First-principles data

formula; space group; theory; remark; result
MgNa2GeTe4; I-42m, No. 121; PET-OMAD-S (machine-learned potential); -; "polycrystalline shear modulus in the Voigt-Reuss-Hill approximation 8.46 GPa; isotropic Young's modulus in the Voigt–Reuss–Hill (VRH) scheme 22.51 GPa; second-order elastic constant C11 27.52 GPa; second-order elastic constant C12 19.85 GPa; second-order elastic constant C13 12.90 GPa; second-order elastic constant C33 57.14 GPa"
MgZn7S8; P3m1; SevenNet-l3i5 (machine-learned potential); -; "polycrystalline shear modulus in the Voigt-Reuss-Hill approximation 27.30 GPa; isotropic Young's modulus in the Voigt–Reuss–Hill (VRH) scheme 72.02 GPa; second-order elastic constant C11 104.9 GPa; second-order elastic constant C12 51.79 GPa; second-order elastic constant C13 41.23 GPa; second-order elastic constant C33 118.1 GPa"
Al2VHf; I4/mmm, No. 139; PET-MAD-S 1.6 (machine-learned potential); -; "polycrystalline shear modulus in the Voigt-Reuss-Hill approximation 43.60 GPa; isotropic Young's modulus in the Voigt–Reuss–Hill (VRH) scheme 117.4 GPa; second-order elastic constant C11 145.3 GPa; second-order elastic constant C12 135.5 GPa; second-order elastic constant C13 101.2 GPa; second-order elastic constant C33 178.2 GPa"
STe2; Fmmm, No. 69; rVV10; -; "polycrystalline shear modulus in the Voigt-Reuss-Hill approximation 17.33 GPa; isotropic Young's modulus in the Voigt–Reuss–Hill (VRH) scheme 46.31 GPa; highest Γ-point phonon frequency of the simulation cell 191.3 cm-1; isotropic Poisson ratio (VRH) 0.337"
Ag2SbGaO4; P-3m1, No. 164; DFT (PBEsol); -; "polycrystalline shear modulus in the Voigt-Reuss-Hill approximation 28.61 GPa; isotropic Young's modulus in the Voigt–Reuss–Hill (VRH) scheme 79.15 GPa; second-order elastic constant C11 131.1 GPa; second-order elastic constant C12 66.58 GPa; second-order elastic constant C13 96.74 GPa"
ordered PbS0.5Se0.25Te0.25; Cm, No. 8; PET-OMAD-S (machine-learned potential); -; "polycrystalline shear modulus in the Voigt-Reuss-Hill approximation 23.41 GPa; isotropic Young's modulus in the Voigt–Reuss–Hill (VRH) scheme 60.42 GPa; isotropic Poisson ratio (VRH) 0.291; polycrystalline longitudinal sound velocity 3.131 km/s; transverse acoustic velocity vT in polycrystalline form 1.701 km/s; Debye temperature from elastic constants 185.6 K"
AgLiS; F-43m, No. 216; PET-OMAD-S (machine-learned potential); -; "polycrystalline shear modulus in the Voigt-Reuss-Hill approximation 17.79 GPa; isotropic Young's modulus in the Voigt–Reuss–Hill (VRH) scheme 48.19 GPa; second-order elastic constant C11 77.23 GPa; second-order elastic constant C12 44.07 GPa; second-order elastic constant C44 18.65 GPa; isotropic Poisson ratio (VRH) 0.354"
ZnBeS2; I-42d, No. 122; SevenNet-l3i5 (machine-learned potential); -; "polycrystalline shear modulus in the Voigt-Reuss-Hill approximation 38.76 GPa; isotropic Young's modulus in the Voigt–Reuss–Hill (VRH) scheme 99.64 GPa; second-order elastic constant C11 114.5 GPa; second-order elastic constant C12 62.88 GPa; second-order elastic constant C13 60.18 GPa; second-order elastic constant C33 102.2 GPa"
MgAgBO3; P-1, No. 2; DFT (PBEsol); -; "polycrystalline shear modulus in the Voigt-Reuss-Hill approximation 37.03 GPa; isotropic Young's modulus in the Voigt–Reuss–Hill (VRH) scheme 100.6 GPa; isotropic Poisson ratio (VRH) 0.358; polycrystalline longitudinal sound velocity 5.894 km/s; transverse acoustic velocity vT in polycrystalline form 2.769 km/s"
Zn4CuAu2; R-3m, No. 166; PET-MAD-S 1.6 (machine-learned potential); -; "polycrystalline shear modulus in the Voigt-Reuss-Hill approximation 12.84 GPa; isotropic Young's modulus in the Voigt–Reuss–Hill (VRH) scheme 36.88 GPa; second-order elastic constant C11 121.9 GPa; second-order elastic constant C12 100.6 GPa; second-order elastic constant C13 76.40 GPa; second-order elastic constant C33 125.9 GPa"
Sr4Au4InAg3; P1; PET-OMAD-S (machine-learned potential); -; "polycrystalline shear modulus in the Voigt-Reuss-Hill approximation 17.65 GPa; isotropic Young's modulus in the Voigt–Reuss–Hill (VRH) scheme 47.74 GPa; highest Γ-point phonon frequency of the simulation cell 148.9 cm-1; ΔH_mix relative to SrAuAg (C2/m) and SrAuIn (C2/m) 8.805 meV per atom; isotropic Poisson ratio (VRH) 0.352; polycrystalline longitudinal sound velocity 2.951 km/s"
SnBrI3; P21; PET-OMAD-S+D3(BJ) (machine-learned potential); -; "polycrystalline shear modulus in the Voigt-Reuss-Hill approximation 5.45 GPa; isotropic Young's modulus in the Voigt–Reuss–Hill (VRH) scheme 13.77 GPa; isotropic Poisson ratio (VRH) 0.262"
CuCdSr2; R3m, No. 160; MACE-MPA-0 (machine-learned potential); -; "polycrystalline shear modulus in the Voigt-Reuss-Hill approximation 8.02 GPa; isotropic Young's modulus in the Voigt–Reuss–Hill (VRH) scheme 21.05 GPa; second-order elastic constant C11 34.09 GPa; second-order elastic constant C12 19.59 GPa; second-order elastic constant C13 10.95 GPa; second-order elastic constant C33 23.92 GPa"
Ag2CaPbBr6; R3; PET-OMAD-S (machine-learned potential); -; "polycrystalline shear modulus in the Voigt-Reuss-Hill approximation 6.57 GPa; isotropic Young's modulus in the Voigt–Reuss–Hill (VRH) scheme 18.44 GPa; second-order elastic constant C11 39.20 GPa; second-order elastic constant C12 26.65 GPa; second-order elastic constant C13 28.48 GPa; second-order elastic constant C33 40.51 GPa"
YInN2; I-42d; MACE-MPA-0 (machine-learned potential); -; "polycrystalline shear modulus in the Voigt-Reuss-Hill approximation 30.74 GPa; isotropic Young's modulus in the Voigt–Reuss–Hill (VRH) scheme 83.76 GPa; second-order elastic constant C11 123.6 GPa; second-order elastic constant C12 85.06 GPa; second-order elastic constant C13 92.68 GPa; second-order elastic constant C33 124.5 GPa"
Bi2InBaLi; I-4m2, No. 119; PET-OMat-S (machine-learned potential); -; "polycrystalline shear modulus in the Voigt-Reuss-Hill approximation 7.26 GPa; isotropic Young's modulus in the Voigt–Reuss–Hill (VRH) scheme 20.19 GPa; second-order elastic constant C11 42.73 GPa; second-order elastic constant C12 17.61 GPa; second-order elastic constant C13 27.47 GPa; second-order elastic constant C33 57.69 GPa"
NbIn3; I4/mmm; PET-OMat-S (machine-learned potential); -; "polycrystalline shear modulus in the Voigt-Reuss-Hill approximation 40.86 GPa; isotropic Young's modulus in the Voigt–Reuss–Hill (VRH) scheme 106.1 GPa; second-order elastic constant C11 137.6 GPa; second-order elastic constant C12 92.30 GPa; second-order elastic constant C13 42.13 GPa; second-order elastic constant C33 161.4 GPa"
Cs2SrCaCl6; Fm-3m; DFT (PBEsol); -; "polycrystalline shear modulus in the Voigt-Reuss-Hill approximation 11.95 GPa; isotropic Young's modulus in the Voigt–Reuss–Hill (VRH) scheme 30.93 GPa; second-order elastic constant C11 58.64 GPa; second-order elastic constant C12 8.34 GPa; second-order elastic constant C44 6.88 GPa"
Co2CaO6; P-31m, No. 162; MACE-MPA-0 (machine-learned potential); doubtful: it relaxed to a cell whose proportions differ from the given one's by over 8%; "polycrystalline shear modulus in the Voigt-Reuss-Hill approximation 36.72 GPa; isotropic Young's modulus in the Voigt–Reuss–Hill (VRH) scheme 98.13 GPa; second-order elastic constant C11 172.7 GPa; second-order elastic constant C12 95.52 GPa; second-order elastic constant C13 61.60 GPa; second-order elastic constant C33 133.9 GPa"
AlTaW2; P4_2/mmc, No. 131; EAM (force field); -; "polycrystalline shear modulus in the Voigt-Reuss-Hill approximation 96.17 GPa; isotropic Young's modulus in the Voigt–Reuss–Hill (VRH) scheme 254.1 GPa; second-order elastic constant C11 403.1 GPa; second-order elastic constant C12 138.9 GPa; second-order elastic constant C13 149.2 GPa; second-order elastic constant C33 453.2 GPa"
Bi3GaIn2Cd3S3; Cm, No. 8; MACE-MPA-0 (machine-learned potential); -; "polycrystalline shear modulus in the Voigt-Reuss-Hill approximation 12.02 GPa; isotropic Young's modulus in the Voigt–Reuss–Hill (VRH) scheme 32.87 GPa; isotropic Poisson ratio (VRH) 0.368; polycrystalline longitudinal sound velocity 3.102 km/s; transverse acoustic velocity vT in polycrystalline form 1.418 km/s; Debye temperature from elastic constants 150.7 K"
CuPt7Ge2; Cm; DFT (PBEsol); -; "polycrystalline shear modulus in the Voigt-Reuss-Hill approximation 61.62 GPa; isotropic Young's modulus in the Voigt–Reuss–Hill (VRH) scheme 168.5 GPa; isotropic Poisson ratio (VRH) 0.367; polycrystalline longitudinal sound velocity 4.187 km/s; transverse acoustic velocity vT in polycrystalline form 1.917 km/s; Debye temperature from elastic constants 257.4 K"
Ti2MoAl2; C2/m; PET-MAD-S 1.6 (machine-learned potential); -; "polycrystalline shear modulus in the Voigt-Reuss-Hill approximation 72.63 GPa; isotropic Young's modulus in the Voigt–Reuss–Hill (VRH) scheme 183.2 GPa; isotropic Poisson ratio (VRH) 0.262; polycrystalline longitudinal sound velocity 6.611 km/s; transverse acoustic velocity vT in polycrystalline form 3.756 km/s; Debye temperature from elastic constants 494.9 K"
ordered Mg0.5Cd0.5Se0.75Te0.25; Cm, No. 8; DFT (PBEsol); -; "polycrystalline shear modulus in the Voigt-Reuss-Hill approximation 31.79 GPa; isotropic Young's modulus in the Voigt–Reuss–Hill (VRH) scheme 80.09 GPa; isotropic Poisson ratio (VRH) 0.260; polycrystalline longitudinal sound velocity 4.101 km/s; transverse acoustic velocity vT in polycrystalline form 2.337 km/s; Debye temperature from elastic constants 272.9 K"